DFT results

At the PBEsol level, B at the C position in tetragonal MnC4N6 (space group P4_2/mnm, No. 136) (with 12.5% boron) (remark: not the ground state) shows a M_tot per cell of 9 Bohr magnetons and a largest atomic spin magnetic moment of 4.155 Bohr magnetons.
At the EAM (force field) level, orthorhombic NiPtAg3Fe5 (space group Pmm2, No. 25) (remark: doubtful: the cell and its end members may not have kept one structure) shows a mixing energy relative to Fe5Pt4Ni and Fe5Ag4Ni in the Pmmm structure of 42.18 meV per atom.
At the HSEsol level, neutral interstitial Sb in monoclinic Sb8Te3 (space group C2/m, No. 12) (33 atoms per supercell) shows a mean density of states in a window of roughly ±0.4 eV centred on EF of 0.232 states/eV per atom.
At the PBEsol level, the neutral N vacancy (site 4 of 7) in orthorhombic InSc4Y2N7 (space group Imm2, No. 44) (28-atom simulation cell, with respect to the elemental phases) shows an energy of formation of 3.60 eV.
According to HISS, SnSi3 (space group Cm) has a computed width of the largest electronic gap close to EF of 0.947 eV and a computed electronic gap between occupied and empty levels of 0.947 eV.
At the PBEsol level, a neutral H interstitial in Fe9PtPdNi (space group Amm2) (24-atom cell) shows a displacement d_max of the most displaced host atom of 0.062 angstrom.
At the r2SCAN level, triclinic MnAuK2Br6 (space group P-1, No. 2) shows a largest atomic spin magnetic moment of 3.971 Bohr magnetons.
According to PBEsol+SOC, FeMnCo2Ni8 (space group P-31m) has a magnetization M of 1.15 μB/atom.
At the PBEsol level, Ag at the Zr position in rock-salt ZrC (space group Fm-3m, No. 225) (1/16 substitution) shows a mean density of states in a window of roughly ±0.4 eV centred on EF of 0.228 states/eV per atom.
According to MACE-MPA-0 (machine-learned potential), the (0 0 1) tetragonal CuIrRu surface (space group P4/nmm, No. 129) (slab thickness = 10.8 Å) has a specific surface energy of 2.74 J/m².
According to LDA, a neutral Pt vacancy (next to 4 Se and 2 Te) in a sheet of Pt2Se3Te (24-atom cell) has a computed electronic gap between occupied and empty levels of 0.000 eV.
According to HSE06, neutral H at an interstitial site in orthorhombic AlGa5Sb6 (space group Pmm2, No. 25) (24 atoms per supercell) (remark: doubtful) has a computed width of the largest electronic gap close to EF of 0.573 eV.
At the r2SCAN level, Mg at the Ti position (8-fold site) in hexagonal NiTi5Sb3 (space group P6_3/mcm, No. 193) (1/20 substitution) shows a substitution energy E_sub of 1.29 eV.
According to PBEsol, TiMoN (space group I41md) has a volume of 11.8 Å3/atom.
According to PBEsol, a (001) film of MoIrAl (about 11 Å thick ({10-10} on the underlying hexagonal axes), with Ge for the outermost Al) has a vacuum work function of 5.10 eV.
At the r2SCAN+rVV10 level, rhombohedral NiBa3O4 (space group R-3c, No. 167) shows a largest atomic spin magnetic moment of 1.369 Bohr magnetons.
According to HSE06, neutral H at an interstitial site in orthorhombic Zn2CuPd6 (space group Fmmm, No. 69) (27 atoms per supercell) has a mean density of states in a window of roughly ±0.4 eV centred on EF of 0.270 states/eV per atom.
At the r2SCAN+rVV10 level, a neutral Co vacancy (next to 8 Co and 4 Ru) in Ru3Co5 (space group Cmm2) (32-atom cell) shows a mean density of states in a window of roughly ±0.4 eV centred on EF of 1.107 states/eV per atom, a degree of spin polarisation around EF of -15.42 %, a M_tot per cell of 36.2 Bohr magnetons and a largest atomic spin magnetic moment of 1.970 Bohr magnetons.
According to MACE-MPA-0 (machine-learned potential), Mg at the Mn position in cubic Ir7Mn4Ge6 (space group Im-3m, No. 229) (1/8 substitution) (remark: not the ground state) has a substitution energy E_sub of -0.70 eV.
According to AM05, rhombohedral NiB4 (space group R-3m, No. 166) has a mean density of states in a window of roughly ±0.4 eV centred on EF of 0.184 states/eV per atom.
According to PBEsol, MnFe2Pt2Ni (space group P4/mmm) (remark: not the ground state) has a computed electronic band gap of 0.00 eV.
According to HSE12, tetragonal Zn2Pd9Mg (space group P4/mmm, No. 123) has a mean density of states in a window of roughly ±0.4 eV centred on EF of 0.565 states/eV per atom.
At the PBEsol level, Ru3Al2Ge (space group P2/m) shows a volume of 13.2 Å3/atom.
At the r2SCAN level, the (10-10) rhombohedral Ni2BaSi surface (space group R-3m, No. 166) (slab thickness = 11.6 Å) shows a mean nearest-neighbour distance of 2.469 angstrom, a slab thickness between the outermost nuclei of 11.17 angstrom and a shortest interatomic contact of 2.203 angstrom.